First-principles data

Compound, Space group, System, experiment, Functional, Remark, Result
diamond (C), -, "palladium at a substitutional site, charge -2, spin 1, about C3v symmetry, nucleus: C with 4 C at 1.52 to 1.55 Å, 3.93 Å from the atom with the most spin, mean of 6 alike", -, r2SCAN on HSE06 geometries, -, integrated spin magnetization in the atom's Voronoi volume 0.029 electrons
interstitial nitrogen at the coincidence interface joining Si-terminated CoSi₂(111) and Ta-terminated WC-type TaN(0001), -, "one solute per 0.86 nm² of interface, lattice-matched at 7:12 surface cells with a 10.9° twist, mismatch strain of -2.2% and -2.2% taken up by TaN", -, DFT (r2SCAN), "this method missed its lab check; an idealized interface, with no sites tried inside the TaN; the conductor would break within itself first", "Rice-Wang strengthening energy per solute atom (positive = strengthening, negative = embrittling), solute remaining on the CoSi₂ surface 0.91 eV; change in work of separation per unit area, solute on the CoSi₂ fracture surface 0.17 J m⁻²"
"Ge(111), with one H on each top Ge atom", -, "gain peak (mostly the antisymmetric C-H stretch of CH3 bonded to Si) in the infrared difference spectrum (after less before, reacting groups only, field normal to the surface, 20 cm-1 line width) of the step Ge-H* + SiMe3(NMe2) → Ge-SiMe3* + HNMe2, 1.2 nm² cell", -, r2SCAN+rVV10, the product may have lower forms, harmonic normal-mode frequency 3088 cm^-1
4H-SiC, -, "silver interstitial, 4H polytype, charge +1, atom: Si with 4 C at 1.80 to 2.07 Å and 1 Ag at 2.26 Å, 2.3 Å from the defect", -, DFT (r2SCAN), -, Si Bader charge q (ground state) 2.60 e; change in Si Bader charge relative to the perfect crystal -0.13 e
SnO₂ (P42/mnm) doped on the O site at an atomic ratio S/(S + O) = 1.04% (5.7×10²⁰ cm⁻³), -, "dopants neutral and periodically arranged, cell fixed at undoped r2SCAN, Wyckoff site symmetry m, no SOC", -, LAK on r2SCAN geometries, "the same calculation in HSE06 missed its lab check; another form is close in energy, and other methods may prefer it; other states lie between the host-like edges", computed ΔEg on doping (host-like band edges) 0.109 eV
amorphous InGaZnO_x (In/Ga/Zn molar ratio 10/1/1), -, "6 Zn atoms, quenched sample no. 5, free of defects", -, DFT (r2SCAN), not checked against measurements; a learned potential made the glass, "σ of the initial-state Zn 1s CLS over atoms 0.25 eV; minimum minus mean Zn 1s binding energy in the initial-state approximation -0.36 eV; initial-state EB,max − ⟨EB⟩ for the Zn 1s level of these atoms 0.33 eV"
"α-In₂Se₃-type AlInTe₃ QL, atomic order Te-Al-Te-In-Te (bottom first)", -, "vs. polar structure (tetrahedral metal below), oppositely polarized structure, lattice relaxed separately", -, DFT (r2SCAN), not checked against measurements, energy relative to the polar phase 59.58 meV per 5-atom cell
otherwise clean (10-10) surface of β-Si₃N₄ at an adsorbed HBr coverage of 2.3 nm⁻², -, 1.32 nm² supercell, -, r2SCAN+rVV10, "a rebuilt layer, which a real surface needn't reach; from a provisional projection", "average Si-N back-bond ICOHP before surface modification (bonds that stay intact, surface Si that receives 1 added Br) -9.75 eV; mean ICOHP of the intact Si–N back bonds after modification, for surface Si bonded to 1 added Br -8.06 eV"
Co, #225, "substitutional-interstitial Ti-O pair (Ti on the Co site), N = 108 sites, r = 3.96 Å, 1 common host neighbour, neighbours of O: 6 Co, moments aligned antiparallel", -, DFT (r2SCAN), not checked against measurements; r2SCAN overstates cobalt's moment, pair binding energy (positive when binding is favorable) -0.020 eV
Ga₂O₃ (amorphous), -, "O atom (bonded to 3 Ga; 3.32 Å from the defect) at an O vacancy (charge +2; the missing O was bonded to 3 Ga; nearest metals Ga at 1.9 Å, Ga at 2.1 Å, Ga at 2.4 Å, Ga at 3.5 Å and Ga at 3.5 Å)", -, DFT (r2SCAN), such values missed their lab check; a learned potential made the glass, ¹⁷O QCC (C_Q) 5.29 MHz; asymmetry parameter η of the electric field gradient tensor 0.49
aqueous equilibrium [WO₃(OH)]⁻ + C₃H₆O₃ ⇌ [WO₂(C₃H₄O₃)(OH)(H₂O)]⁻, -, "ligand, in any protonation state: L-lactate", -, ωB97M-V/SMD//B3LYP-D4 with no outer waters, "not checked against measurements, and ωB97M-V/SMD's mean absolute error on binding constants is 9.3 log units", "logarithm of the equilibrium constant (log_10 K) at 25 °C 5.8; standard free energy of reaction (ΔG°_r, 25 °C) -33.2 kJ mol⁻¹"
α-cristobalite SiO₂(101) surface with 4.9 single silanol groups per nm², -, "band of the symmetric C-H stretch of CH3 bonded to Si (3 modes per cell) at the reacting site before the step O-SiMe3* + Si2Cl6 → O-Si(SiCl3)Cl2* + SiMe3Cl (earlier: SiMe3(NMe2) binds at O-H and loses NMe2 as HNMe2; SiCl3 = trichlorosilyl), 1.6 nm² surface cell", -, DFT-PBEsol, "not checked against measurements; rough, from few k-points", in-plane IR intensity per cell (x + y) 6.9 km/mol
"H₂O₂/F⁻ oxidation of the Ge-Ge bond in GeH(GeH₃)(OH)-GeH₃, a cluster model of germanium, in water", -, "3 additional explicit water molecules, 1 M preassociated etchant, single-step oxidation", -, ωB97M-V/C-PCM//B3LYP-D4, this method missed its lab check; the change with temperature is unreliable; ωB97M-V's barriers for Ge and SiGe are far above those from measured etch rates, "log₁₀(k_TST/s⁻¹) per bond (80 °C, [preassociated etchant] = 1 M) -9.6"
O vacancy with added NH near the a-HfO₂/a-SiO₂ interface, -, 1.2 Å into the a-HfO₂ from interface 1, -, hybrid DFT (HSE06), one site in one model; a nearby site is lower; a lower state of another sort isn't counted; a lower structure may be missing; not checked against measurements, "ΔE of passivation exchanging atoms with molecular N₂ and H₂ (negative means exothermic), EF = midgap of amorphous HfO₂ -1.30 eV; ΔE for passivation by NH₃ with H₂ released, negative if exothermic, EF at mid-gap of a-HfO₂ -0.19 eV"
Mo₃Al, #223, substitutional titanium impurity at the molybdenum site, -, DFT (r2SCAN), not checked against measurements, "Ti impurity formation energy, referenced to bulk Ti and bulk Mo -0.42 eV"
NiSi₂, #225, interstitial sodium diffusion, -, DFT (r2SCAN), -, q_Bader(Na) at the transition state 0.74 e; local magnetic moment on Na in the transition state 0 μB; relaxation volume at the saddle point 21.2 Å^3; nearest sodium-nickel distance at the transition state 2.36 Å; nearest sodium-silicon distance at the transition state 2.42 Å
bare Pt(111) surface, -, "ordered monolayer of the sulfonic acid C6H6O3S (R-SO3H → RSO3* + ½ H2, R = phenyl)", -, BEEF-vdW on rev-vdW-DF2 geometries, "not checked against measurements; a small difference, which magnifies errors; at one density or more, includes a rearrangement of the surface", differential reaction energy per molecule from 3.75 to 4.28 molecules/nm² (negative = favorable) 0.1 eV; differential reaction energy per molecule from 4.28 to 5.00 molecules/nm² (negative = favorable) 0.3 eV
sphalerite-type CdTe, -, "substitutional germanium impurity at the cadmium site, most favourable atomic arrangement for each defect charge", "CdTe (F-43m): defect level below the conduction band 0.95 eV (for Ge, deep donor, Cd site)", hybrid DFT (HSE06), not checked against measurements, donor level (0/1+) above Ev 0.72 eV; pressure coefficient of ε(+1/0) − EV 23 meV/GPa; pressure coefficient of the energy separation from the (+1/0) level up to the CBM 63 meV/GPa
wurtzite AlN, #186, "defect pair of a substitutional hafnium impurity at the aluminum site and an aluminum-site vacancy, charge -1, spin 1/2, about C1 symmetry, nucleus: Al with 4 N at 1.87 to 1.89 Å, 1.87 Å from the atom with the most spin", -, PBEsol on HSE06 geometries, "the sign means little, as η is near 1", quadrupole coupling constant CQ(²⁷Al) 3.14 MHz
cubic GaAs, -, "substitutional copper impurity at the gallium site, net magnetization 2 μB (q = 0), 1 μB (q = -1)", -, hybrid DFT (HSE06), -, configuration coordinate displacement ΔQ for the 0/-1 transition 1.78 amu^½ Å; maximum displacement of any atom between the q = 0 and q = -1 geometries 0.07 Å
reaction Ir(C2H4)2(acac)* → Ir(CH3C(O)CC(CH3)O)(C2H4)2* + H* on Ir(111) precovered with 6.2 CH3 per nm², -, "1.61 nm² cell, acac: acetylacetonate", -, RPBE//rev-vdW-DF2, it binds differently on the clean surface, difference in gas-referenced transition-state energy between the covered and clean surfaces (covered − clean) 3.33 eV
bilayer of α-In2Se3-type Ga2Te3 (fourfold side down) on α-In2Se3-type Ga2Te3 (fourfold side up) sliding from AcBbA BaAcB to AcBbA CbBaC stacking, -, "anion positions in capital letters, lowest atomic plane first", -, rev-vdW-DF2, "not checked against measurements; a layer's own planes slip at some shifts, so it may keep its form only by symmetry", lattice const. (fixed to the 1L value) 4.119 Å
the gas-phase protolysis WF6 + CH3SH → W(CH3S)F5 + HF, -, -, -, ωB97X-D3(BJ), -, distance between the newly bonded W and S atoms in the first product 2.32 Å; first-product Mayer bond order for the newly created W–S bond 1.34; net atomic charge of W in the first product by Hirshfeld partitioning 0.85 e; r(H–F) for the bond formed in the second product 0.93 Å; second-product Mayer bond order for the newly created H–F bond 0.97
otherwise H-covered Si(001)-2×1, -, "reaction In(CH3)3(g) → In(CH3)2* + CH3* (dissociative adsorption) at neighbouring atoms of two dimers in one row (bare Si and bare Si), 2.36 nm² cell", -, RPBE//r2SCAN+rVV10, not checked against measurements, energy change on going from the separated reactants to the product -2.48 eV
wurtzite GaN, -, "defect pair of a substitutional silicon impurity at the gallium site and a gallium-site vacancy, net magnetization 2 μB (q = 0), 1 μB (q = -1)", -, HISS + one-dimensional multiphonon theory with HSE06 coupling, "the spin is unsure; from an extrapolated curve; such values missed their lab check badly, and real capture can be far faster", "direct multiphonon electron capture cross-section at 300 K, charge state 0 5e-24 cm²"
interstitial In near the interface of a-SiO₂ on a-InGaZnO₄ (interface model 2), -, "amorphous SiO₂ layer, 3.7 Å away from interface 2, bonded to 4 oxygen atom(s) when the charge is +3 and 1 when it is +1", -, HISS, one site in one model; includes a wider rearrangement of the stack; not converged with the cell's size; an unsure charge correction; the same calculation in HSE06 missed its lab check, (+3/+1) charge transition level above the a-InGaZnO₄ VBM 3.19 eV
amorphous In-Ga-O with In:Ga = 1:1, -, "O atom (bonded to 1 In and 2 Ga; 1.96 Å from the defect) at interstitial H (charge +1; as a hydroxyl; nearest metals In at 2.5 Å, In at 2.6 Å, In at 2.7 Å, Ga at 2.8 Å and Ga at 2.8 Å)", -, DFT (r2SCAN), "not checked against measurements; a learned potential made the glass; includes a lasting rearrangement of the glass; without the cell's charged background, about 0.2 eV higher per unit of positive charge; with the core hole its sign may differ", "O 1s binding energy shift without final-state effects, relative to the O average in the defect-free film 0.43 eV; initial-state chemical shift of the O 1s XPS binding energy from the same atom's defect-free value 0.08 eV"
W diffusion along the coincidence interface of Ru(0001) with Al-terminated α-Al2O3(0001), -, "3:1 surface unit cells, twist angle 30°, in-plane strain in Al₂O₃ of -1.6% and -1.6%", -, DFT (r2SCAN), this method missed its lab check; an idealized interface; not relaxed in its magnetic state; the cell's two interfaces act on each other across the thin layer, migration energy of the W–vacancy pair on Ru sites along [2-1-10] 2.36 eV; migration energy of the W–vacancy pair on Ru sites along [01-10] 2.36 eV
cubic Y₂O₃, -, "defect pair of a substitutional fluorine impurity at the oxygen site and an yttrium-site vacancy, charge -1, spin 1/2, on the Y site with 6 O at a mean 2.28 Å, about C1 symmetry, nucleus: Y with 6 O at 2.21 to 2.37 Å, 2.28 Å from the atom with the most spin", -, DD-PBE0 on HSE06 geometries, this charge is never the stable one, integrated spin magnetization in the atom's Voronoi volume -0.008 electrons
the reaction NH3* → NH2* + H* on Si-terminated Mo5Si3(110), -, -, -, harmonic transition-state theory on rev-vdW-DF2, this method missed its lab check on barriers, "log10 of the rate constant of the forward reaction in s⁻¹ at 200 °C 4.2; log10 of the rate constant of the forward reaction in s⁻¹ at 300 °C 5.6; log10 of the rate constant of the forward reaction in s⁻¹ at 400 °C 6.5; log₁₀(k_−1/s⁻¹), reverse step, per site with θ = 1 for each reacting adsorbate, T = 300 °C -1.8; log10 of the reaction probability per incident gas molecule at 300 °C -2.6"
vacuum-separated ZrO₂ (100) slab containing 8 cation planes and constructed from the tetragonal structure (space group P42/nmc), -, "orientation given for a 3.6 × 3.6 × 5.2 Å bulk cell, excess oxygen bound as peroxide, 3 O per 37 Å² cell on each surface", -, r2SCAN+rVV10, not checked against measurements; it may have no barrier to the lower form; only metastable, ⟨M–O⟩ bond length of 3-coordinated O at the lower-vacuum-level termination 2.08 Å; average QTAIM atomic charge of O coordinated to 3 cations at the surface with the lower vacuum level -1.29 e; mean bond length of peroxide O bound to 1 cation (at the face with the lower vacuum level) 2.04 Å; mean Bader charge of peroxide O bound to 1 cation (at the face with the lower vacuum level) -0.56 e; mean bond length of peroxide O bound to 2 cations (at the face with the lower vacuum level) 2.21 Å; mean Bader charge of peroxide O bound to 2 cations (at the face with the lower vacuum level) -0.66 e
precursor complex in the gas-phase ligand metathesis of NiCl₂ with AlH(CH₃)₂ giving NiHCl and Al(CH₃)₂Cl, -, 2S+1 = 3, -, ωB97X-D3(BJ), -, total spin population on the atoms of the first reactant 1.89